Simulation summary

When the reaction C2H3O2* + H* → AcOH at a full inhibitor layer of acetic acid (bound by AcOH + NH2* → C2H3O2* + NH3; 4.3 per nm²) on amorphous Si3N4 surface with 4.3 NH2 nm⁻² and 4.3 NH nm⁻² (slab cell with a surface area of 1.16 nm²) is calculated with transition-state theory on ωB97M-V//r2SCAN+rVV10 (remark: r2SCAN+rVV10 missed its lab check on layers' densities and losses; its edge-sharing tetrahedra may be unusually reactive; one patch of a glass that a learned potential made; the slab has a lower form), the Ea for desorption of the gaseous product (Arrhenius, 250 °C) is 2.12 eV and the log10 of the rate coefficient for desorption of the gaseous product in s⁻¹ at 250 °C is -2.2. We ran HSE06 at r2SCAN's lattice on a pair made of C substituting for O and Mg substituting for Hf in monoclinic hafnium dioxide (space group P21/c, #14) (charge +2, at a 3-fold site of O, C1 symmetry, local vibrational mode: the 3rd highest of 3) (remark: its lab check passed, but had no case like this; may lie within the host's longitudinal optical band) and found that its harm. freq. is 855 cm⁻¹. We ran r2SCAN+rVV10 on the etch step (*O)SiF3 + H2(g) → *OH + SiHF3(g) (H2 breaking the last Si-O back bond; once the site has reacted with 2 HF) on α-cristobalite SiO2(101) with 4.9 single silanols per nm² (1.63 nm² cell) and found that its top of the slab's occupied states relative to vacuum at the end of the step, with any evolved gas removed is -8.35 eV, its vacuum-aligned lowest unoccupied level of the product slab, free of gaseous products is -1.64 eV and its change in outward dipole moment per cell after the reaction step and removal of any gaseous product, relative to the surface before the step is -0.08 e Å. When an O atom (bonded to 2 In and 2 Zn; 3.08 Å from the defect) at interstitial H (charge -1; as a hydroxyl; nearest metals Ga at 2.2 Å, Zn at 2.3 Å, Ga at 2.7 Å, Ga at 2.7 Å and In at 3.0 Å) in glassy InGaZnO4 is calculated with r²SCAN (remark: not checked against measurements; a learned potential made the glass; metals trap two of the electrons, and in HSE06 such forms are almost never as stable as charge +1; without the cell's charged background, about 0.2 eV higher per unit of positive charge; with the core hole its sign may differ), the O 1s BE shift (initial state only) vs. mean O BE of the defect-free film is 0.50 eV and the change in the atom's initial-state O 1s binding energy on introducing the defect is 0.05 eV.